HfO2 [Pca2_1, orthorhombic], Ti-on-Hf substitution (TiHf), net spin 1 μB at charge -1 and 2 μB at charge -2 / DD-r2SCAN (remark: such values missed their lab check) / energy released on relaxing charge state -1 from the equilibrium geometry of charge state -2 to its own: 1.01 eV / S_HR in charge state -1, from the geometry of charge state -2: 17 / 1D effective phonon energy ħΩ, charge -1, -1/-2 CCD: 54 meV / energy released on relaxing charge state -2 from the equilibrium geometry of charge state -1 to its own: 0.96 eV / S_HR in charge state -2, from the geometry of charge state -1: 17 / 1D effective phonon energy ħΩ, charge -2, -1/-2 CCD: 51 meV
4H-SiC, C-on-Si antisite defect paired with a H interstitial defect (C_Si–H_i), on the quasi-cubic site of Si, net spin 1 μB at charge 0 and 0 μB at charge -1 / DD-r2SCAN (remark: such values missed their lab check) / energy released on relaxing charge state 0 from the equilibrium geometry of charge state -1 to its own: 0.83 eV / S_HR in charge state 0, from the geometry of charge state -1: 5.0 / 1D effective phonon energy ħΩ, charge 0, 0/-1 CCD: 174 meV / energy released on relaxing charge state -1 from the equilibrium geometry of charge state 0 to its own: 0.52 eV / S_HR in charge state -1, from the geometry of charge state 0: 3.2 / 1D effective phonon energy ħΩ, charge -1, 0/-1 CCD: 173 meV
alpha-Al2O3 [R-3c, rhombohedral], P-on-Al substitution (PAl), net spin 0 μB at charge +2 and 1 μB at charge +1 / DFT-HSE06 (remark: one charge is never the lowest (negative U); such values missed their lab check) / energy released on relaxing charge state +2 from the equilibrium geometry of charge state +1 to its own: 2.80 eV / S_HR in charge state +2, from the geometry of charge state +1: 43 / 1D effective phonon energy ħΩ, charge +2, +2/+1 CCD: 61 meV / 1D effective phonon energy ħΩ, charge +1, +2/+1 CCD: 45 meV / spectral width of the emission at T = 0 K (h⁺ capture, initial q = +1): 0.78 eV
β-Si3N4 [P6_3/m, hexagonal], Pb-on-Si substitution (PbSi), net spin 0 μB at charge 0 and 1 μB at charge -1 / HISS (remark: one charge is never the lowest (negative U); such values missed their lab check) / energy released on relaxing charge state 0 from the equilibrium geometry of charge state -1 to its own: 1.10 eV / S_HR in charge state 0, from the geometry of charge state -1: 17 / 1D effective phonon energy ħΩ, charge 0, 0/-1 CCD: 56 meV / energy released on relaxing charge state -1 from the equilibrium geometry of charge state 0 to its own: 1.05 eV / S_HR in charge state -1, from the geometry of charge state 0: 18 / 1D effective phonon energy ħΩ, charge -1, 0/-1 CCD: 51 meV